- BaSrCaAu2 (C2/m): DFT (r2SCAN) resistivity times mean free path along worst axis 42.9 ×10⁻¹⁶ Ω m²
- La8AgGa2 (C2/m): DFT (r2SCAN) interband ε2 (0.5 eV) 99, interband ε2 (0.75 eV) 64, interband ε2 (1 eV) 46, interband ε2 (1.25 eV) 39, interband ε2 (1.5 eV) 34, interband ε2 (2 eV) 23
- CaIrZnSn (C2/m): DFT (r2SCAN) reflectance (450 nm) 47 %, reflectance (550 nm) 47 %, reflectance (633 nm) 57 %, reflectance (650 nm) 58 %
- Mg3Pd4Al7 (C2/m): DFT (r2SCAN) bulk modulus 100 GPa